Task: estimate the rev-vdW-DF2//r²SCAN+rVV10 result for Mo(CO)6 adsorbed on Cl-terminated Si(100)-(2×1) with one Cl per dimer atom (adsorbed as the whole molecule, 0.85 per square nanometre) (remark: not checked against measurements).
Answer: electronic adsorption energy ΔE_ads, exothermic negative -0.27 eV

Task: estimate the r²SCAN+rVV10 result for a cluster of 2 Au atoms on α-cristobalite SiO2(101) with 4.9 surface F per nm² (minimum-energy piled-up or vertical arrangement).
Answer: d_min(Au-Au) in the cluster 2.46 Å, distance to the nearest surface O atom 2.38 Å, cluster net charge from Bader analysis -0.01 e, m_s of the cluster (Hirshfeld, net) 0.0 Bohr magnetons and adhesion energy relative to the free cluster frozen in its supported geometry (positive = bound) 0.71 eV

Task: estimate the DFT (r2SCAN) result for an O atom (bonded to 1 In, 1 Ga and 1 Zn; 1.81 Å from the defect) at interstitial H (charge -1; as a hydroxyl; nearest metals Ga at 2.6 Å, Zn at 2.6 Å, Zn at 2.7 Å, In at 3.0 Å and Ga at 3.2 Å) in InGaZnO4 in the amorphous state (remark: not checked against measurements; a learned potential made the glass; it may ionize in a larger cell; metals trap two of the electrons, and in HSE06 such forms are almost never as stable as charge +1; includes a lasting rearrangement of the glass; without the cell's charged background, about 0.2 eV higher per unit of positive charge; with the core hole its sign may differ).
Answer: initial-state chemical shift of the O 1s binding energy from its mean in the defect-free film -0.12 eV and initial-state O 1s core-level binding energy shift relative to the same atom in the defect-free structure 0.27 eV

Q: What does rev-vdW-DF2 give for an adlayer of AlF on Rh(111) (1.01 nm² cell) (remark: not checked against measurements; lies above a mixture of thinner and denser layers in rev-vdW-DF2)?
A: The ΔE_ads per adsorbate (mean, 4.0 nm^-2, negative = exothermic) is -3.47 eV, the ΔE_ads per adsorbate (mean, 6.0 nm^-2, negative = exothermic) is -3.42 eV and the ΔE_ads per adsorbate (mean, 9.9 nm^-2, negative = exothermic) is -3.45 eV.

Q: What does PBE0-D3(BJ) give for the gas-phase reaction MoCl5(C2H4) → MoCl5 + C2H4 (remark: this method missed its lab check)?
A: The bond dissociation energy at 298 K (as an enthalpy) is 24.9 kJ mol⁻¹ and the reaction entropy at 298 K and 1 bar is 153 J/(mol K).

Q: What does rev-vdW-DF2 give for the H-elimination step cyclo[CH2CH2CH2CH2CH2]* → cyclo[CH2CH2CH2CH2CH]* + H* on an Mo(111) slab (remark: this method missed its lab check)?
A: The transition-state energy relative to the adsorbed reactant is 0.33 eV and the apparent activation energy relative to the gas-phase reactant is -0.20 eV.

Q: What does ωB97M-V//r²SCAN+rVV10 give for the reaction 2 As (top layer) → As2(g) + a dimer vacancy (desorption of a group V dimer) at the two atoms of one dimer (bare As and bare As) on clean (001) surface of GaAs in the β2(2×4) structure (top dimer, 2.55 nm² surface cell) (remark: not checked against measurements; for the first to leave a perfect terrace)?
A: The ΔE_rxn (separated products) is 3.50 eV.

Task: estimate the DFT (LDA) result for anatase TiO2:Ca,F (1 Ca replacing Ti, 2 F replacing O, 16-formula-unit cell) (lowest in energy of the arrangements tried, relaxed to σ_ij = 0, P-4m2 space group, ideal anatase frame with a ≤ b, one domain, fixed-strain response at 0 K) (remark: the same calculation in r2SCAN+rVV10 missed its lab check).
Answer: secant permittivity along b between ±1 MV/cm 43.5, P_ind along b at 1 MV/cm 3.77 μC/cm2 and b-axis energy storage density (ESD) at 1 MV/cm 1.89 J/cm³

Q: What does RPBE on rescaled r²SCAN geometries give for an isolated 1.13 nm thick (110) slab of tetragonal MoSi2 (I4/mmm, #139) ([1-10] transport, 5 ML slab, 300 K) (remark: not checked against measurements)?
A: The conductance per unit width in the ballistic limit (Fermi energy shifted by -0.2 eV) is 4.46 G₀/nm, the conductance per unit width in the ballistic limit (Fermi energy shifted by -0.1 eV) is 4.98 G₀/nm, the conductance per unit width in the ballistic limit (Fermi energy shifted by +0.1 eV) is 7.00 G₀/nm and the conductance per unit width in the ballistic limit (Fermi energy shifted by +0.2 eV) is 8.17 G₀/nm.

Task: estimate the DFT (r2SCAN) result for Sc substituting for Al at the metastable form of the coincidence interface of Al3Sc(111) with N-terminated wurtzite AlN(000-1) (substituting on the most compressed Al site, one antisite atom per 1.16 nm², matched at 4:13 surface cells, rotated by 13.9°, AlN strained by 3.2% and 3.2%) (remark: not checked against measurements; an idealized interface, with no sites tried inside the AlN; the clean interface may be only metastable).
Answer: solute binding energy relative to a substitutional site in bulk Al3Sc, negative if bound -0.79 eV

Q: What does transition-state theory on r²SCAN+rVV10 give for the reaction [C4H11O3Si]H* + HfCl4 → [C4H11O3Si]HfCl3* + HCl at a full inhibitor layer of butyltrihydroxysilane (bound by Si(nBu)(OH)3 → SiC4H11O3* + ½ H2; 5.4 per nm²) on bare W(110) (1.48 nm² cell, gas at 10 Pa) (remark: not checked against measurements; a product has no bond to the surface, and might desorb; from a constrained structure, not a true saddle; the separated products may be too high; with estimated vibrations)?
A: The log10 of the net rate per site in s⁻¹ at 150 °C, for this reaction in the absence of competing ones is -19.9, the log10 of the net rate per site in s⁻¹ at 250 °C, for this reaction in the absence of competing ones is -16.4 and the log10 of the net rate per site in s⁻¹ at 350 °C, for this reaction in the absence of competing ones is -13.9.

Q: What does a collision-limit estimate on PBE0-D3(BJ) with Lindemann falloff give for the gas-phase reaction EtCpH → cyclo[C(CH2)CH2CHCHCH] + CH3 (EtCpH: 1-ethylcyclopentadiene) (remark: not checked against measurements)?
A: The log10(k_max / s⁻¹) at 300 °C in 100 Pa N2, with k_max an upper bound on the rate constant is -6.5.

Q: What does DFT (r2SCAN) give for a free-standing 0.7 nm thick (10-10) film of Ru (P63/mmc) (6 atomic layers, both faces Ru-terminated and cut 0.78 Å above the next layer, with 8.7 F atoms/nm² adsorbed in an ordered layer on the top face) (remark: this method missed its lab check on elements' work functions; magnetic here, unlike the bulk, perhaps spuriously)?
A: The work function Φ averaged over both faces is 6.09 eV.

Q: What does DFT (r2SCAN) give for a defect pair of the hydrogen interstitial and a missing hafnium atom in monoclinic HfO2 (charge -1, at a 3-fold site of O, C1 symmetry, local vibrational mode: the 3rd highest of 3, shared by the defect's O and H) (remark: the structure may be metastable in r2SCAN; the structure changed as it relaxed)?
A: The KE(defect H)/KE(mode) is 0.50, the KE(defect O)/KE(mode) is 0.21, the fraction of the mode's kinetic energy on one O atom 1.47 Å from the defect O atom is 0.18 and the fraction of the mode's kinetic energy on one O atom 0.97 Å from the defect H atom is 0.07.

Task: estimate the r²SCAN+rVV10 result for pyridine adsorbed on amorphous Al2O3 with 7.2 F per nm² (coverage 0.90 per nm², intact) (remark: one small patch, and a learned potential made the glass; the surface is metastable, as it has a lower form).
Answer: distortion energy of the surface on adsorption 0.59 eV, deformation energy of the adsorbate 0.04 eV, interaction energy of the strained adsorbate and surface in the distortion/interaction analysis -2.70 eV and non-local van der Waals contribution to the adsorption energy -0.25 eV

Task: estimate the rev-vdW-DF2 on r²SCAN+rVV10 geometries result for one Cl2 molecule in SiOCN (amorphous, 11 at% H, model formula Si40O40N18C10H14) (lowest-energy site in one cell, centered 2.32 Å from the nearest atom of the pristine glass, shortest contact Cl–H 2.40 Å) (remark: not checked against measurements; the glass is a bond-switching model; for the intact gas, which may also react with the glass).
Answer: E_sol (vs. free gas, < 0 if bound) -0.40 eV

Task: estimate the scalar-relativistic CCSD(T) result for an isolated pair of neutral K and Cd atoms (lowest electronic state found, relative to the separate atoms) (remark: not checked against measurements).
Answer: pair potential V(r) at r = 2.2 Å 2.969 eV, pair potential V(r) at r = 2.4 Å 1.725 eV, pair potential V(r) at r = 2.6 Å 0.976 eV, pair potential V(r) at r = 2.8 Å 0.524 eV, pair potential V(r) at r = 3 Å 0.256 eV and pair potential V(r) at r = 3.25 Å 0.077 eV

Task: estimate the r²SCAN+rVV10 result for an M-phase (P21/c) ZrO2 (010) film with 6 layers of metal ions and vacuum on both sides (HCl coverage of 1 per 27 Å² on each side) (remark: not checked against measurements).
Answer: effective coordination number (ECN) in cation layer 1 from the surface, top and bottom averaged 6.1, effective coordination number (ECN) in cation layer 2 from the surface, top and bottom averaged 6.6 and effective coordination number (ECN) in cation layer 3 from the surface, top and bottom averaged 6.7

Task: estimate the r²SCAN with spin–orbit coupling result for orthorhombic Nb3B3C (Cmcm, #63) (crystal structure from r2SCAN, cell edges c, a, b in order of increasing length).
Answer: Sharvin conductance per unit area through the (111) plane 0.504 ×10¹⁵ S/m²

Task: estimate the DD-RSH-CAM result for substitutional nickel on the silicon site in zincblende Ge0.5Si0.5 (remark: this method missed its lab check on levels).
Answer: spectral width of the emission at T = 300 K (e⁻ capture, initial q = 0) 0.26 eV

Task: estimate the r²SCAN+rVV10 result for the reaction F* + H2 → H* + HF on F-terminated TiN(111) (a full F monolayer on the sites of the next N layer) (simulation cell cross-section 0.93 nm²) (remark: not checked against measurements).
Answer: overall reaction energy, separated reactants to separated products 1.61 eV

Q: What does DFT (r2SCAN) give for cleavage fracture on a (111) plane decorated with Mo_Cu substitutional defects in cubic Cu (Fm-3m, #225) (4.52 Mo atoms/nm² (1 per 4 primitive surface cells), charge-neutral supercell, cleaved between atomic layers 2.06 Å apart)?
A: The decohesion stress at 2.2 Å opening without atomic relaxation is 3.83 GPa.

Task: estimate the ωB97M-V/SMD//B3LYP-D4 result for Si–C bond cleavage in the SiC or SiCO cluster model Si(OH)3-CH2SiH3 by OH⁻ in aqueous solution (1 further explicit water, etchant at 1 mol/L, associative path) (remark: this method missed its lab check; with so few waters the separated reactants lie too high, so the etchant seems too reactive).
Answer: gas-phase electronic component of the free-energy barrier at 25 °C 44.2 kJ mol⁻¹, implicit-solvent correction to the activation free energy at 25 °C 52.8 kJ mol⁻¹, ΔZPE‡ at 25 °C -7.6 kJ mol⁻¹, thermal enthalpy component of the free energy barrier at 25 °C 1.0 kJ mol⁻¹ and ΔG‡ − ΔH‡ at 25 °C (entropic term, −TΔS‡) -2.4 kJ mol⁻¹

Task: estimate the DLPNO-CCSD(T)/CBS//B3LYP-D4 plus ωB97M-V/SMD solvation result for B–N bond cleavage in B(OH)2-NHSiH3 (a cluster model of SiBN) by HF2⁻ in aqueous solution (plus 3 explicit H2O, etchant conc. 1 M, proceeding associatively) (remark: this method missed its lab check; the change with temperature is unreliable).
Answer: log10 of the Eyring rate constant per bond (s⁻¹) at 80 °C and 1 M etchant 0.6

Q: What does HSE06 on r²SCAN geometries give for a Ga atom (bonded to 4 O at 1.82 to 1.87 Å) (the 2nd highest in coupling of 3 such) in In-Ga-Zn oxide (amorphous, 1:1:4 metal atomic ratio) (sample 2, generated by quenching, no defect introduced) (remark: such values missed their lab check; a learned potential made the glass)?
A: The ⁷¹Ga quadrupolar coupling constant C_Q is 16.8 MHz.

Task: estimate the scalar-relativistic CCSD(T) result for the Li + Ti system (two neutral atoms in free space) (pair energy minus the sum of the isolated-atom energies, lowest state found) (remark: not checked against measurements).
Answer: pair potential V(r) at r = 2.2 Å 0.026 eV

Q: What does ωB97M-V//ωB97X-D3(BJ) give for F atom elimination from ScF3 upon gas-phase electron capture to leave the ScF2⁻ anion (remark: not checked against measurements)?
A: The reaction threshold energy from thermochemistry at 0 K is 5.65 eV.

Task: estimate the B2GP-PLYP-D3(BJ)//ωB97X-D3(BJ) result for gaseous AlBrI2 (name: bromodiiodoaluminium).
Answer: VIE 9.69 eV and adiabatic ionization energy 9.41 eV

Task: estimate the HSE06 on r²SCAN geometries result for a Ga atom (neighbours O at 1.85, 1.87, 1.87 and 1.91 Å; H at 2.02 Å; nearest metal Ga at 3.07 Å; 2.02 Å from the defect) at interstitial H (charge 0; as H on metal; nearest metals Ga at 2.0 Å, Ga at 2.4 Å, Ga at 2.9 Å, Ga at 3.0 Å and Ga at 3.0 Å) in amorphous Ga-Zn oxide (Ga:Zn = 5:1) (remark: a learned potential made the glass; this form is never the stable one in HSE06).
Answer: s-orbital spin population in the atom's PAW sphere -0.003 electrons, p-orbital spin population in the atom's PAW sphere 0.006 electrons and local d spin magnetization in the PAW sphere 0.017 electrons

Task: estimate the RPBE result for Al vacancy in Al3Sc (Pm-3m) (remark: the same calculation in r2SCAN missed its lab check on diffusion in compounds).
Answer: effective defect formation energy in the stoichiometric compound at 300 °C 1.08 eV

Q: What does RPBE at r²SCAN's lattice give for a defect pair of substitutional germanium on the silicon site and substitutional carbon on the silicon site in β-Si3N4 (charge state -1, C1 symmetry) (remark: the defect has a further local mode, which wasn't calculated)?
A: The average distance between the defect C atom and 3 neighboring N atoms is 1.439 Å.

Task: estimate the RPBE//rev-vdW-DF2 result for the conversion of Mo(OH)N* and H* to MoN* and H2O* on the mixed Mo–N termination of β-Mo2N(001) (remark: this method puts whole depositions too far uphill).
Answer: ΔE_r (each adsorbed species calculated separately) 1.59 eV